First-principles data

With r²SCAN on r²SCAN+rVV10 geometries, we obtain for the reaction B-O + H2O → B-OH + H-O of one molecule with one B-O bond in Si₃₀B₈O₇₂ glass (a borosilicate with cation ratio B:Si = 4:15) (B–O scission at a site chosen as representative, 1.36 Å bond, target B bound to 3 O, leaving-group O shared by 1 B and 1 Si with a bridging angle of 125°) (remark: the same calculation in r2SCAN+rVV10 missed its lab check on reaction energies; the glass is a bond-switching model) a reaction energy ΔE referenced to the isolated molecule and the bare glass, negative if favorable of 0.00 eV.
With rev-vdW-DF2, we obtain for the fragmentation of surface-bound Al(CH₃CH(CH₂)CH₃)F into AlF and CH₃CH(CH₂)CH₃ adsorbates on the aluminum-terminated (110) facet of Al₃Ti (remark: this method puts whole depositions too far uphill) a ΔrE for separately adsorbed species of 0.62 eV.
Calculations on the ligand transfer Cl* + CF3COOH → CF3COO* + HCl, which hands CF3COO to a top Cu atom (originally bonded to 3 Cl) on CuCl (110) surface (simulation cell with a 1.60 nm² cross-section parallel to the surface) with rev-vdW-DF2//r²SCAN+rVV10 (remark: not checked against measurements; the ligand ends on another atom; the whole slab distorted, so it may not be the real surface) yield a ΔEr from isolated reactants to desorbed products of 0.61 eV.
Calculations on the dissociation step *CCO → *CO + *C on the (0001) facet of Co with optB88-vdW//rev-vdW-DF2 (remark: not checked against measurements) yield a ΔrE for separately adsorbed species of -0.12 eV.
Calculations on the reaction Ru(Me-amd)* → Ru* + Me-amd* on Ru(0001) (Me-amd: N,N'-dimethylacetamidinate) with rev-vdW-DF2 (remark: this method puts whole depositions too far uphill) yield a ΔrE for separately adsorbed species of -0.22 eV.
With optB88-vdW//r²SCAN+rVV10, we obtain for the reaction [CH3S]* + HfCp(NMe2)3 → NMe2* + [CH3S]Hf(C5H5)(NMe2)2 (HfCp(NMe2)3 = (cyclopentadienyl)tris(dimethylamido)hafnium) at a full inhibitor layer of methanethiol (bound by MeSH + OH* → CH3S* + H2O; 3.3 per nm²) on amorphous HfO₂ surface with an OH density of 6.7 nm⁻² (cell footprint 1.19 nm²) (remark: not checked against measurements; one patch of a glass that a learned potential made) a ΔE, separated reactants → adsorbed products of -1.10 eV and an overall energy change of reaction from isolated reactants to isolated products of -0.11 eV.
Calculations on the reaction MoCl5 → MoCl4* + Cl* (with one of the surface's O pulled off it and onto the Mo in the product's settled form, so that the unit has no bond to the surface) on amorphous Al₂O₃ surface with an OH density of 7.2 nm⁻² (cell footprint 1.11 nm²) with r²SCAN+rVV10 (remark: not checked against measurements; one patch of a glass that a learned potential made; other bonds change too; the slab has a lower form) yield a ΔEr for forming the adsorbed products from the non-interacting reactants, with the surface annealed of -3.04 eV.
With RPBE//rev-vdW-DF2, we obtain for acac ligand loss from Al(CH₃CH(CH₂)CH₃)2(acac)* to give Al(CH₃CH(CH₂)CH₃)2* and acac* on the Al/Ir termination of IrAl(110) (acac: acetylacetonate) (remark: this method puts whole depositions too far uphill) a ΔrE for separately adsorbed species of 0.24 eV.
With optB88-vdW//rev-vdW-DF2, we obtain for the reaction Ir(EtCp)(chd)* + O* → Ir(cyclo[C(CHCH3)CHCHCHCH])(chd)* + OH* on Ir(211) (chd: 1,3-cyclohexadiene) (remark: this method puts whole depositions too far uphill) a ΔrE for separately adsorbed species of -0.97 eV.
With r²SCAN+rVV10, we obtain for the etch step (*Si)SiHCl2 → *SiCl + SiHCl(g) (SiHCl leaving) on H/Si(111) at a coverage of one H on every top-layer Si atom (computational cell spanning 1.15 nm² in the surface plane) (remark: this method missed its lab check on desorption) a reaction energy to separated products of 2.56 eV.
Calculations on the reaction Ru(tmm)(CO)3 → C7H5O3Ru* + H* (by C-H scission; Ru(tmm)(CO)3 = tricarbonyl(trimethylenemethane)ruthenium) on Cu2O(100) with 5.6 bridging OH per nm² (a model of copper's native oxide) (1.43 nm² cell) with HSE06-D3(BJ)//r²SCAN+rVV10 (remark: not checked against measurements) yield a ΔEr for forming the adsorbed products from the non-interacting reactants, with the surface annealed of -0.29 eV.
With HSE06-D3(BJ)//r²SCAN+rVV10, we obtain for the etch step *TiF + *O + HF(g) + HF(g) → *TiF-F + *O-H + HF(g) (HF splitting its H-F bond over TiF and O, with a second HF as the proton's relay) on fluorinated rutile TiO2(110), with 5.2 terminal F and 5.2 bridging F per nm² (1.15 nm² cell) (remark: not checked against measurements; other bonds change too; sensitive to the slab's thickness; the surface is metastable, as it has a lower form) a ΔE_rxn (separated reactants → separated products, most favourable site found) of 0.33 eV.
Calculations on COH* → OH* + C* on N/Ti-terminated TiN(100) with rev-vdW-DF2 (remark: not checked against measurements) yield a ΔrE for separately adsorbed species of -0.65 eV.
Calculations on the etch step *WF3 + *F → WF4(g) (the W is an adatom, and takes F from the terrace) on W(110) with 3.5 F/nm² on the terrace (simulation cell with a 1.13 nm² cross-section parallel to the surface) with rev-vdW-DF2//r²SCAN+rVV10 (remark: not checked against measurements; a structure isn't fully relaxed) yield a reaction energy to the separated products of 4.67 eV and an E_des of the gaseous product of 4.45 eV.
With r²SCAN+rVV10//rev-vdW-DF2, we obtain for the reaction CH3CH(CH3)NH* → CH3CH(CH3)N* + H* on Si-terminated NiSi2(111) (remark: not checked against measurements) a ΔrE for separately adsorbed species of 1.16 eV.
Calculations on the reaction Si-O + NH3 → Si-NH2 + H-O of one molecule with one Si-O bond in amorphous silicon oxycarbide with 9% C and no H (modelled as Si42C10O64) (mean over 3 typical bonds) with rev-vdW-DF2 on r²SCAN+rVV10 geometries (remark: the same calculation in r2SCAN+rVV10 missed its lab check on reaction energies; the glass is a bond-switching model; at some sites the attacked bond doesn't fully break) yield a reaction energy ΔE referenced to the isolated molecule and the bare glass, negative if favorable of 1.01 eV.